DFT results

Task: estimate the r2SCAN meta-GGA result for a Li<sub>i</sub> center in monoclinic Ga<sub>2</sub>O<sub>3</sub> (charge +1, Cs symmetry, local vibrational mode: the only one, mainly a stretch of O-Li) (remark: its lab check passed, but had no case like this).
Answer: Δω<sub>harm</sub> (⁷Li → ⁶Li at the defect) 55.7 cm⁻¹ and ¹⁶O → ¹⁸O isotope shift of the harmonic frequency for an O atom 1.74 Å from the defect Li atom -6.6 cm⁻¹

Q: What does r2SCAN meta-GGA give for a nearest-neighbor V<sub>In</sub>–Si<sub>Ga</sub> pair in CuAu-I ordered InGaAs<sub>2</sub> (In and Ga in alternate (001) planes (the real alloy is mostly random), charge 0, C1 symmetry, local vibrational mode: the 3rd highest of 3) (remark: a nearby empty level may soften the modes too much)?
A: The ²⁸Si→³⁰Si isotope shift of the harmonic frequency for the defect's Si atom is -9.2 cm⁻¹.

Task: estimate the r2SCAN meta-GGA result for a nearest-neighbor Sc<sub>Hf</sub>–C<sub>O</sub> pair in HfZrO<sub>4</sub> (space group Pc) (polar orthorhombic phase, Hf and Zr in alternate (001) planes, charge +1, at a 3-fold site of O, C1 symmetry, local vibrational mode: the only one, mainly a stretch of O-C) (remark: its lab check passed, but had no case like this; the structure may be metastable in r2SCAN; the ground state's spin is unsure).
Answer: ¹²C→¹³C isotope shift of the harmonic frequency for the defect's C atom -22.7 cm⁻¹ and ¹⁶O → ¹⁸O isotope shift of the harmonic frequency for an O atom 1.43 Å from the defect C atom -18.5 cm⁻¹

Task: estimate the r2SCAN meta-GGA result for a nearest-neighbor Si<sub>Y</sub>–Ca<sub>Y</sub> pair in cubic Y<sub>2</sub>O<sub>3</sub> (charge +1, C1 symmetry, local vibrational mode: the 3rd highest of 4, mainly a stretch of O-Si) (remark: its lab check passed, but had no case like this).
Answer: ²⁸Si→³⁰Si isotope shift of the harmonic frequency for the defect's Si atom -8.4 cm⁻¹

Q: What does r2SCAN meta-GGA give for As on N's site next to B on Ga's site in wurtzite GaN (space group P63mc) (charge +2, C1 symmetry, local vibrational mode: the 3rd highest of 8, mostly of atoms other than the defect's B) (remark: may lie within the host's longitudinal optical band)?
A: The ¹¹B→¹⁰B isotope shift of the harmonic frequency for the defect's B atom is 3.5 cm⁻¹.

Q: What does r2SCAN meta-GGA give for S on O's site next to a vacancy of Si in alpha-quartz SiO2 (space group P3221) (charge 0, C1 symmetry, local vibrational mode: the highest of 2, mostly of atoms other than the defect's S, in a phonon gap) (remark: its lab check passed, but had no case like this; the defect's name may not fit its relaxed structure)?
A: The isotopic shift of the harmonic frequency on replacing the defect's ³²S with ³⁴S is -1.0 cm⁻¹.

Q: What does r2SCAN meta-GGA give for As on Si's site next to interstitial N in 4H-SiC (space group P63mc) (4H polytype, charge +1, C1 symmetry, local vibrational mode: the 2nd highest of 4)?
A: The change in harmonic vibrational frequency on ¹⁵N labelling of the ¹⁴N atom of the defect is -25.2 cm⁻¹.

Task: estimate the r2SCAN meta-GGA result for a nearest-neighbor N<sub>S</sub>–Cl<sub>S</sub> pair in 2H-MoS<sub>2</sub> (2H polytype, at the measured lattice, charge -1, Cs symmetry, local vibrational mode: the 2nd highest of 4).
Answer: change in harmonic vibrational frequency on ¹⁵N labelling of the ¹⁴N atom of the defect -18.0 cm⁻¹

Q: What does r2SCAN meta-GGA give for a nearest-neighbor P<sub>Ge</sub>–N<sub>O</sub> pair in quartz-type GeO<sub>2</sub> (charge 0, C1 symmetry, local vibrational mode: the 5th highest of 7, in a phonon gap) (remark: its lab check passed, but had no case like this)?
A: The change in harmonic vibrational frequency on ¹⁵N labelling of the ¹⁴N atom of the defect is -1.8 cm⁻¹ and the ¹⁶O → ¹⁸O isotope shift of the harmonic frequency for an O atom 1.58 Å from the defect P atom is -8.7 cm⁻¹.

Q: What does r2SCAN meta-GGA give for a nearest-neighbor Zr<sub>Al</sub>–B<sub>Al</sub> pair in w-AlN (charge -1, Cs symmetry, local vibrational mode: the 2nd highest of 2) (remark: may lie within the host's longitudinal optical band)?
A: The ¹¹B→¹⁰B isotope shift of the harmonic frequency for the defect's B atom is 25.7 cm⁻¹.

Task: estimate the r2SCAN meta-GGA result for C on P's site next to P on In's site in zinc-blende InP (space group F-43m) (charge -1, C3v symmetry, local vibrational mode: the 2nd highest of 6, 2-fold degenerate).
Answer: ¹²C→¹³C isotope shift of the harmonic frequency for the defect's C atom -13.7 cm⁻¹

Q: What does r2SCAN meta-GGA give for a nearest-neighbor N<sub>O</sub>–Al<sub>La</sub> pair in hexagonal La<sub>2</sub>O<sub>3</sub> (charge +2, at a 4-fold site of O, C1 symmetry, local vibrational mode: the 3rd highest of 5, mainly a stretch of O-Al) (remark: its lab check passed, but had no case like this)?
A: The ¹⁶O → ¹⁸O isotope shift of the harmonic frequency for an O atom 1.79 Å from the defect Al atom is -17.6 cm⁻¹.

Task: estimate the r2SCAN meta-GGA result for a nearest-neighbor H<sub>i</sub>–Na<sub>Sn</sub> pair in alpha-SnO (charge 0, C1 symmetry, local vibrational mode: the 3rd highest of 3, a bend or wag of H across its bond to O).
Answer: harmonic frequency shift on replacing the defect's hydrogen with deuterium -201.3 cm⁻¹, harmonic isotopic frequency ratio ω_H/ω<sub>D</sub> (D substituted for the H atom of the defect) 1.352 and ¹⁶O → ¹⁸O isotope shift of the harmonic frequency for an O atom 0.98 Å from the defect H atom -1.9 cm⁻¹

Task: estimate the r2SCAN meta-GGA result for a nearest-neighbor H<sub>i</sub>–N<sub>S</sub> pair in tungstenite (WS<sub>2</sub>) (space group P6<sub>3</sub>/mmc) (2H polytype, at the measured lattice, charge 0, C3v symmetry, local vibrational mode: the 4th highest of 4, 2-fold degenerate).
Answer: harmonic frequency shift on replacing the defect's hydrogen with deuterium -42.5 cm⁻¹, harmonic isotopic frequency ratio ω_H/ω<sub>D</sub> (D substituted for the H atom of the defect) 1.084 and change in harmonic vibrational frequency on ¹⁵N labelling of the ¹⁴N atom of the defect -15.7 cm⁻¹

Task: estimate the r2SCAN meta-GGA result for a nearest-neighbor Nb<sub>W</sub>–N<sub>Se</sub> pair in 2H-WSe<sub>2</sub> (2H polytype, at the measured lattice, charge -1, Cs symmetry, local vibrational mode: the 2nd highest of 3).
Answer: change in harmonic vibrational frequency on ¹⁵N labelling of the ¹⁴N atom of the defect -18.3 cm⁻¹

Task: estimate the r2SCAN meta-GGA result for a nearest-neighbor N<sub>O</sub>–Al<sub>Zr</sub> pair in baddeleyite (ZrO<sub>2</sub>) (charge +3, at a 3-fold site of O, C1 symmetry, local vibrational mode: the highest of 2, mainly a stretch of O-N) (remark: its lab check passed, but had no case like this).
Answer: change in harmonic vibrational frequency on ¹⁵N labelling of the ¹⁴N atom of the defect -23.5 cm⁻¹ and ¹⁶O → ¹⁸O isotope shift of the harmonic frequency for an O atom 1.30 Å from the defect N atom -25.5 cm⁻¹